Zr₄HfN₆ (#12)
functional: r2SCAN
heat of formation: -1.86 eV per atom

Al₃Ag₇ (#59), (501)-oriented surface
functional: r2SCAN
surface energy γ: 0.89 J/m²

SrGeSe₂ (#14)
functional: r2SCAN
volume per atom: 28.5 Å3/atom

Zn₈MgCa₇O₁₆ (#8), (010)-oriented surface
functional: r2SCAN
remark: perhaps lowered by a distortion
surface energy γ: 1.45 J/m²

NiSr₂LiN₂ (#136)
functional: r2SCAN
density: 4.25 g/cm^3
ΔE vs. competing phases: 11 meV per atom
crystal binding energy relative to isolated atoms: 3.86 eV per atom
total DOS at the Fermi energy: 0.04 per eV per atom

CaTe (#216)
functional: r2SCAN+rVV10
net magnetization: 0.00 μ_B/atom

SmTl2 (Cmmm)
functional: RPBE
RPBE adsorption energy of S: -2.19 eV

V₄CrFe₃O₁₆ (#5)
functional: r2SCAN+U, with faces that a learned potential relaxed and DFT didn't
nanoparticle formation energy ΔEf at a size of 5 nm, using slab models relaxed only with a machine-learned interatomic potential: -2.057 eV per atom

Ag6Mo10O33 (P-1), (010) surface
functional: r2SCAN
E_vac − E_VBM: 6.55 eV

ZrSnO4 (Cmmm)
functional: a fit to the RPA's screening (on r2SCAN's bands)
reciprocal screening length: 1.43 Å⁻¹

Ca7SiN6 (Pbcn)
functional: r2SCAN
volume per atom: 15.2 Å3/atom

Ge₃TeSe₂ (#156)
functional: r2SCAN+rVV10
heat of formation: -0.13 eV per atom